DFT results

| Formula | Case | Theory | Remark | P 2p3/2 core-level shift with respect to P bound to 3 H atoms in gaseous PH3 [eV] |
|---|---|---|---|---|
| aminated monoclinic HfO2(001) slab with 3.8 NH2 and 3.8 OH per nm², both in bridge sites | P atom (bonded to 3 H, and to Hf of the surface) of intact adsorbed PH3, θ = 0.95 nm⁻² | HSE06 ΔSCF on r²SCAN+rVV10 geometries | not checked against measurements; the surface is metastable, as it has a lower form | -0.87 |